Within r2SCAN ΔSCF on r2SCAN+rVV10 geometries, a surface Hf atom (bonded to 6 O, and to F of the adsorbate; 1.2 Å below the adsorbate-free surface's top heavy atom) beside intact adsorbed BF3 on clean monoclinic HfO2(001) slab (surface concentration Γ = 0.95 nm⁻²) (remark: its lab check passed, but had no case like this; the surface is metastable, as it has a lower form; partly dissociated, with a bond stretched by over 18%; its calibration, in a metal, may not carry over; at best metastable, as a reacted form is lower; a bond of the surface opens; less sure for a transition metal in a compound) is found to have a core-level Hf 4f7/2 binding energy (from the vacuum level of the adsorbate-free surface, calibrated to one measured line) of 22.29 eV.
Within rev-vdW-DF2, the reaction dmap* + CH3CH2OH* → Hdmap* + CH3CH2O* on Cu(111) (Hdmap: 1-dimethylamino-2-propanol, dmap: 1-dimethylamino-2-propoxide) is found to have a O-H distance in the transition state (breaking bond) of 1.35 Å, a O-H distance in the transition state (forming bond) of 1.10 Å, a magnitude of the transition state's imaginary frequency (rigid slab) of 13 cm-1, a net Bader charge on the adsorbate in the transition state of -0.56 e and a zero-point correction to the forward barrier of -0.06 eV.
La substituted at the Ta position in non-crystalline Ta4N (site average) was studied in PBEsol on r2SCAN geometries (remark: not checked against measurements; a learned potential made the glass), where its substitution energy (against bulk La and bulk Ta) equals 2.17 eV.
Within HSE06-D3(BJ)//r2SCAN+rVV10, the reaction Zr* + 4 F* + THF(g) → ZrF4(THF)(g) at the added Zr atom (originally bonded to 6 F) on β-ZrF4(100) decorated with a single ZrF4 unit (1.54 nm² slab cell) (remark: not checked against measurements) is found to have an overall reaction energy per atom removed of 0.70 eV.
Within PBEsol ΔSCF on r2SCAN+rVV10 geometries, a C atom (in a molecule with no bond to the surface; bonded to N and 3 C; one of 2 alike) of intact adsorbed Mo(NtBu)2(NMe2)2 on (0001) face of beta-Si3N4 bearing 6.0 NH2 and 6.0 NH species per square nanometre (surface concentration Γ = 0.67 nm⁻²) (remark: its lab check passed, but had no case like this) is found to have a core-level C 1s binding energy (from the vacuum level of the adsorbate-free surface, calibrated to one measured line) of 290.71 eV.
HCOOH(ads) → HCOO(ads) + H(ads) on chd-precovered (1.9 nm⁻²) Ru(0001) (1.59 nm² cell, chd: 1,3-cyclohexadiene) was studied in r2SCAN+rVV10//rev-vdW-DF2 (remark: the same calculation in rev-vdW-DF2 missed its lab check on clean surfaces' barriers; any barrier to entering the layer is left out), where its energy of the transition state relative to the gas-phase reactant equals -0.71 eV.
Within HISS, a Sn substitutional on Ga next to a missing O atom in monoclinic Ga2O3 (Ga site with 4 O neighbours at a mean 1.84 Å and O site with 3 Ga neighbours at a mean 1.91 Å, magnetic moment 1 μ_B at q = +2 and 0 μ_B at q = +1, metastable configuration at q = +2) (remark: one charge is never the lowest (negative U); the pair isn't bound at some charges; such values missed their lab check) is found to have a vertical emission energy if radiative (electron capture at charge +2) of 2.43 eV and a vertical photoionization energy (electron release from charge +1) of 4.70 eV.
Within HSE06 ΔSCF on r2SCAN geometries, a La substitutional on Zr next to a N substitutional on O in ZrHfO4 (Pc) (polar orthorhombic phase, Hf and Zr in alternate (001) planes, charge 0, on the O site with 2 Zr at 2.04 to 2.16 Å and 1 Hf at 2.13 Å, atom: O with 2 Hf at 2.10 to 2.20 Å, 1 Zr at 2.18 Å and 1 La at 2.49 Å, 2.5 Å from the defect) (remark: such values missed their lab check) is found to have a core-level O 1s binding-energy shift (relative to the same site in the perfect crystal) of -0.41 eV and a core-level O 1s binding-energy shift (relative to the mean over O's sites in the perfect crystal) of -0.18 eV.
SiCl2I2(ads) → SiCl2I(ads) + I(ads) on CoSi2(110) with mixed Co/Si termination was studied in RPBE//rev-vdW-DF2 (remark: not checked against measurements), where its reaction energy (each species adsorbed separately) equals -1.25 eV.
Within GGA-PBEsol, tetragonal (P42/nmc) ZrO2 with Al on 12.5% of the cation sites and compensating vacancies on 3.12% of the O sites, with the dopants clustered on neighbouring sites (stress-free, Zr28Al4O62 cell) (remark: the same calculation in r2SCAN+rVV10 missed its lab check) is found to have an energy relative to the polar Pca21 phase of -12.5 meV per formula unit.
Within RPBE//r2SCAN+rVV10, the etch step (*O)2SiF2 + CF3(g) → (*O)SiF2(CF3) + *O• (CF3• breaking the Si-O back bond, from the Si side; once the site has reacted with 1 HF) on amorphous SiO2 (4.1 F nm⁻²) (bonded neighbors of one Si in the initial state: F (1.56 Å), F (1.57 Å), O (1.60 Å), O (1.60 Å), lateral cell area 1.45 nm²) (remark: not checked against measurements; one patch of a glass that a learned potential made; one site of one small amorphous model; the surface is metastable, as it has a lower form) is found to have an adsorption energy before reaction (negative if bound) of 0.20 eV and a reaction energy (from the separated reactants to the product) of 2.44 eV.
An ordered monolayer of the carboxylic acid C9H18O2 (R-COOH → RCOO* + ½ H2, R = octyl) on clean Ir(111) was studied in optB88-vdW on rev-vdW-DF2 geometries (remark: this kind of calculation missed its lab check), where its packing density with the lowest energy per molecule (out of 3.93, 4.49 and 5.24) equals 3.93 molecules/nm².
Ge on Al's site in AlSb (F-43m) (charge -1, Ge relaxed off the site, like an interstitial beside a vacancy, no free-carrier scattering) was studied in PBEsol (partly with r2SCAN force constants) + T-matrix and Boltzmann transport (remark: the same calculation in r2SCAN missed its lab check on dopants that give free carriers; the defect's scattering is probably a little low; from a small supercell, whose images affect the defect strongly), where its lattice thermal conductivity at 300 K (1e17 defects/cm³) equals 40.6 W/(m K), its lattice thermal conductivity at 300 K (1e18 defects/cm³) equals 39.1 W/(m K), its lattice thermal conductivity at 300 K (1e19 defects/cm³) equals 30.7 W/(m K), its lattice thermal conductivity at 300 K (1e20 defects/cm³) equals 15.2 W/(m K) and its lattice thermal conductivity at 300 K (1e21 defects/cm³) equals 5.85 W/(m K).
the gas-phase abstraction WBr5 + GeH3 → WBr4 + GeH3Br was studied in CCSD(T)//ωB97X-D3(BJ) (remark: the same calculation in ωB97M-V missed its lab check on transition metals' reaction enthalpies; strong spin-orbit coupling is left out), where its reaction enthalpy at 298 K equals -162.9 kJ/mol.
Within r2SCAN+rVV10, the reaction In-O + H2 → In-H + H-O of one molecule with one In-O bond in glassy In2O3 (one representative scissile bond (2.24 Å), attacked In centre bound to 6 O, leaving-group O bound to 4 In at 97°, 99° and 111° to the scissile bond) (remark: a learned potential made the glass; other bonds change too; reducing the cations instead may be far more favourable) is found to have a zero-point correction to the reaction energy (from the free gas and the empty glass) of 0.21 eV.
An Al substitutional on Si next to F in an interstitial position in 4H-SiC (4H polytype, charge -1, spin 1/2, on the hexagonal site of Si, about C1 symmetry, nucleus: Si with 4 C at 1.83 to 1.89 Å, 1.83 Å from the atom with the most spin, mean of 2 alike) was studied in DD-PBE0 on HSE06 geometries (remark: this charge is never the stable one; the isotropic part lacks core polarization), where its isotropic ²⁹Si hyperfine coupling a equals 26.3 MHz and its axial ²⁹Si hyperfine coupling b (A∥ = a + 2b) equals -1.19 MHz.